* W<sub>0.119</sub>Mo<sub>0.881</sub>S<sub>2</sub> in P6<sub>3</sub>/mmc, #194, randomly mixed alloy: r2SCAN+rVV10 ΔE<sub>mix</sub> -0.7 meV per atom, interaction parameter Ω -0.019 eV per shared site, density ρ 5.22 g/cm3, deviation from Vegard's law, (V − V<sub>Vegard</sub>)/V<sub>Vegard</sub> 0.0 %
* Ru<sub>7</sub>TiO<sub>16</sub> in Immm, #71, vacancy-mediated oxygen self-diffusion, path: the easiest that leads in all three directions: r2SCAN on a learned potential's paths energy barrier for 3D migration 1.83 eV
* CaBi<sub>2</sub>O<sub>7</sub>B<sub>2</sub> in Pnma, #62: r2SCAN+rVV10 area-normalized exfoliation energy 46.8 meV Å⁻², layer exfoliation energy (ΔE<sub>exf</sub>) 94 meV per atom, monolayer ionization potential 5.57 eV, monolayer EA 1.63 eV
* Cu<sub>2</sub>YbLiP<sub>2</sub> in P-3m1, #164, (10-10) facet, a half layer of LiYb termination above CuP: DFT-r2SCAN mean in-plane tensile surface stress 0.7 N/m
* Ti<sub>4</sub>Lu<sub>2</sub>O<sub>11</sub> in C2/c, #15, titanium interstitial (Ti<sub>i</sub>): r2SCAN with HSE06 band edges (remark: further charges may be stable) trap level E<sub>t</sub> − E<sub>v</sub> (4+/3+) 3.37 eV, trap depth E<sub>c</sub> − E<sub>t</sub> (4+/3+) 1.43 eV, trap level E<sub>t</sub> − E<sub>v</sub> (3+/2+) 3.61 eV, trap depth E<sub>c</sub> − E<sub>t</sub> (3+/2+) 1.20 eV, trap level E<sub>t</sub> − E<sub>v</sub> (2+/−) 4.15 eV, trap depth E<sub>c</sub> − E<sub>t</sub> (2+/−) 0.66 eV
* CdMgO<sub>2</sub> in R-3m, #166, (10-17) facet, a half layer of Cd termination above O, from the bulk band edges: DFT-r2SCAN E<sub>vac</sub> − E<sub>VBM</sub> 4.9 eV
* NiAs-type vanadium phosphide, (10-11) facet, a half layer of V termination above P: DFT-r2SCAN mean in-plane tensile surface stress 0.3 N/m
* BeGeP<sub>2</sub> in I-42d, #122, germanium-on-phosphorus antisite (Ge<sub>P</sub>): r2SCAN with HSE06 band edges emission FWHM at 300 K for electron capture in charge state 0 0.30 eV
* gray arsenic in R-3m, #166, (01-12) facet, As termination above As: r2SCAN+rVV10 mean in-plane tensile surface stress -0.3 N/m
* calcium dialuminate (CaAl<sub>4</sub>O<sub>7</sub>) in C2/c, #15, lithium replacing calcium (Li<sub>Ca</sub>), growth conditions most conducive to defect formation: r2SCAN with HSE06 band edges formation energy in the 0 charge state with the Fermi level at the valence band maximum 3.44 eV, formation energy in the -1 charge state with the Fermi level at the valence band maximum 4.36 eV
* scheelite-type KTcO4 in I41/a, V on Tc's site: r2SCAN with HSE06 band edges emission FWHM at 300 K for electron capture in charge state +1 0.73 eV
* ZnSi0.625Ge0.375N2 in Pna21, random alloy: DFT-r2SCAN formation enthalpy -0.7 eV per atom